Computed values

crystal & space group & system & theory & remark & result \\
\hline
WH (tungsten monohydride) & P6₃/mmc & - & r2SCAN & - & lowest optical phonon at the zone centre (negative if imaginary) 143.1 cm⁻¹ \\
hafnium tin sulfide (Hf₂SnS₆) & P3̄m1 & under 1 GPa & PET-MAD-S 1.6+D3(BJ) (machine-learned potential) & - & lowest optical phonon at the zone centre (negative if imaginary) 21.73 cm⁻¹ \\
MnSnAl intermetallic & P4₂/mmc & - & HSE12s & doubtful & lowest optical phonon at the zone centre (negative if imaginary) -55.35 cm⁻¹ \\
Sr₂CdIn₃ intermetallic & Cm & - & PET-OMat-S (machine-learned potential) & - & lowest optical phonon at the zone centre (negative if imaginary) 50.53 cm⁻¹ \\
Ni₂Ge₂STe₃ & R3m & - & r2SCAN & - & lowest optical phonon at the zone centre (negative if imaginary) 15.94 cm⁻¹ \\
Ti₃Mo₂Cu intermetallic & P4/mmm & - & PET-OMat-S (machine-learned potential) & - & lowest optical phonon at the zone centre (negative if imaginary) 49.66 cm⁻¹ \\
Ga₆P₃AsSb₂ & P3m1 & - & PET-OMAD-S (machine-learned potential) & - & lowest optical phonon at the zone centre (negative if imaginary) 33.51 cm⁻¹; mean lattice thermal conductivity at 300 K 13.85 W/(m K); lattice thermal conductivity across the c axis at 300 K 16.17 W/(m K); lattice thermal conductivity along the c axis at 300 K 9.198 W/(m K); mean lattice thermal conductivity at 300 K with a single isotope of each element 14.14 W/(m K) \\
ScPO4 & P21/c & - & PET-MAD-S 1.6+D3(BJ) (machine-learned potential) & - & lowest optical phonon at the zone centre (negative if imaginary) 74.97 cm⁻¹ \\
tin lead silicide (SnPbSi) & Imm2 & - & r2SCAN & - & lowest optical phonon at the zone centre (negative if imaginary) 19.36 cm⁻¹ \\
CrCuTe4 & P2/m & - & PET-OMat-S (machine-learned potential) & - & lowest optical phonon at the zone centre (negative if imaginary) 47.52 cm⁻¹ \\
barium thallium oxide (Ba₃Tl₂O₆) & I4/mmm & - & PBEsol & - & lowest optical phonon at the zone centre (negative if imaginary) -49.03 cm⁻¹ \\
KScPo₂ & P6₃/mmc & - & PBEsol & - & lowest optical phonon at the zone centre (negative if imaginary) 24.12 cm⁻¹ \\
Heusler Co₂FeSn & Fm3̄m & - & HSE06 & - & lowest optical phonon at the zone centre (negative if imaginary) 152.9 cm⁻¹ \\
HfTi₂Mg intermetallic & P4/mmm & - & PET-MAD-S 1.6 (machine-learned potential) & - & lowest optical phonon at the zone centre (negative if imaginary) 148.3 cm⁻¹ \\
In₃AlP₃Sb & R3m & +1.12% shear, axes [0001] and [112̄0] & r2SCAN & - & lowest optical phonon at the zone centre (negative if imaginary) 34.90 cm⁻¹ \\
CdIr₂Sn₂ intermetallic & P3̄m1 & - & HSE06 & - & lowest optical phonon at the zone centre (negative if imaginary) 76.37 cm⁻¹ \\
Ba₄SrAu₂S₇O & Cm & +1.5% (100) biaxial strain & PET-MAD-S 1.6 (machine-learned potential) & - & lowest optical phonon at the zone centre (negative if imaginary) 41.29 cm⁻¹ \\
SnO & Pmn21 & -1% biaxial strain in the (001) plane & rVV10 & - & lowest optical phonon at the zone centre (negative if imaginary) 94.48 cm⁻¹ \\
YNiAuZn intermetallic & R3m & +2.25% (0001) biaxial strain & HSE06 & - & lowest optical phonon at the zone centre (negative if imaginary) 84.49 cm⁻¹ \\
In₄As₃Sb & R3m & - & LDA & - & lowest optical phonon at the zone centre (negative if imaginary) 30.61 cm⁻¹ \\
potassium bismuth selenide (K₃BiSe₄) & C2/m & constrained to the Ag₃BiSe₄ lattice & r2SCAN & - & lowest optical phonon at the zone centre (negative if imaginary) -67.69 cm⁻¹ \\
Mg3N2 & P63/mmc & -2.25% biaxial strain in the (0001) plane, other dimensions held & SevenNet-0 (machine-learned potential) & - & lowest optical phonon at the zone centre (negative if imaginary) 126.8 cm⁻¹ \\
MgSc₂Pd₃ intermetallic & P4/mmm & +3.6% uniaxial deformation along [110], cell otherwise fixed & PBEsol & - & lowest optical phonon at the zone centre (negative if imaginary) 73.43 cm⁻¹ \\
Cs2KMoBrF5 & I4mm & +3% biaxial strain in the (001) plane & r2SCAN & - & lowest optical phonon at the zone centre (negative if imaginary) 44.05 cm⁻¹ \\